transition-state theory on ωB97M-V//r²SCAN+rVV10 gives bis(tert-butylimido)bis(dimethylamido)molybdenum adsorbed on a full inhibitor layer of bis(dimethylamino)dimethylsilane (bound by SiMe2(NMe2)2 + H* → SiC4H12N* + C2H7N; 2.1 per nm²), less one molecule per cell, on a-SiO2 with a surface OH coverage of 4.1 per nm² (1.45 nm² surface unit cell) (remark: not checked against measurements; one patch of a glass that a learned potential made; the reference layer relaxed to a lower form; the slab has a lower form; with estimated vibrations) a Arrhenius activation energy of molecular desorption (250 °C) of 0.88 eV, a log10 of the rate constant of molecular desorption in s⁻¹ (150 °C) of 9.2, a log10 of the rate constant of molecular desorption in s⁻¹ (250 °C) of 11.2 and a log10 of the rate constant of molecular desorption in s⁻¹ (350 °C) of 12.5.
transition-state theory on optB88-vdW//r²SCAN+rVV10 gives trimethylaluminium adsorbed on a full inhibitor layer of butanethiol (bound by BuSH → C4H9S* + ½ H2; 5.7 per nm²), less one molecule per cell, on clean Ru(0001) (1.57 nm² surface unit cell) (remark: not checked against measurements; with estimated vibrations) a Arrhenius activation energy of molecular desorption (250 °C) of 0.44 eV, a log10 of the rate constant of molecular desorption in s⁻¹ (150 °C) of 10.6, a log10 of the rate constant of molecular desorption in s⁻¹ (250 °C) of 11.6 and a log10 of the rate constant of molecular desorption in s⁻¹ (350 °C) of 12.3.
transition-state theory on r²SCAN+rVV10 predicts that MoCl5 adsorbed on a full inhibitor layer of butylphosphonic acid (bound by BuPO3H2 → PC4H10O3* + ½ H2; 5.4 per nm²), less one molecule per cell, on clean W(110) (1.48 nm² surface unit cell) (remark: not checked against measurements; the adsorbed precursor is ionized, so this holds only at about one per cell; the reference layer relaxed to a lower form; with estimated vibrations) has a Arrhenius activation energy of molecular desorption (400 °C) of 2.51 eV, a log10 of the prefactor of molecular desorption in s⁻¹ (400 °C) of 16.8, a log10 of the rate constant of molecular desorption in s⁻¹ (250 °C) of -7.4, a log10 of the rate constant of molecular desorption in s⁻¹ (400 °C) of -2.0 and a log10 of the rate constant of molecular desorption in s⁻¹ (550 °C) of 1.4.
transition-state theory on r²SCAN+rVV10 gives Hf(NO3)4 adsorbed on a full inhibitor layer of acetic acid (bound by AcOH + NH2* → C2H3O2* + NH3; 4.3 per nm²), less one molecule per cell, on a-Si3N4 with 4.3 NH2/nm² and 4.3 NH/nm² (1.16 nm² surface unit cell) (remark: not checked against measurements; one patch of a glass that a learned potential made; the slab has a lower form; with estimated vibrations) a Arrhenius activation energy of molecular desorption (250 °C) of 1.44 eV, a log10 of the prefactor of molecular desorption in s⁻¹ (250 °C) of 20.4, a log10 of the rate constant of molecular desorption in s⁻¹ (150 °C) of 3.2, a log10 of the rate constant of molecular desorption in s⁻¹ (250 °C) of 6.5 and a log10 of the rate constant of molecular desorption in s⁻¹ (350 °C) of 8.7.